Simulation summary

Mn5Si3 (space group P6_3/mcm, #193); RPBE; near-Fermi-level density of states (DOS, window half-width ≈ 0.4 eV): 1.149 states/eV per atom
ScLu2AlO6 (space group R3, #146); SevenNet-0 (machine-learned potential); lowest q = 0 optical phonon frequency ν_opt (minus sign if imaginary): 125.0 cm-1
diamond (carbon), +1% biaxial strain in the (110) plane; DFT-PBE; lowest q = 0 optical phonon frequency ν_opt (minus sign if imaginary): 1257 cm-1
TaPt2Te6 (space group C2/m, #12), at 3 GPa; rev-vdW-DF2; near-Fermi-level density of states (DOS, window half-width ≈ 0.2 eV): 0.507 states/eV per atom
W3MoN4 (space group Pmm2, #25); PET-MAD-S 1.6 (machine-learned potential); atomic volume: 10.1 Å³/atom
YPd2Si2 (space group I4/mmm, #139), on the lattice of YNi2Si2; DFT-r2SCAN; near-Fermi-level density of states (DOS, window half-width ≈ 0.2 eV): 0.397 states/eV per atom
cubic Laves phase LuAl2 (space group Fd-3m); DFT-r2SCAN; near-Fermi-level density of states (DOS, window half-width ≈ 0.2 eV): 0.542 states/eV per atom
MoTi3NbN5 (space group I4mm, #107); DFT (LDA); near-Fermi-level density of states (DOS, window half-width ≈ 0.2 eV): 0.486 states/eV per atom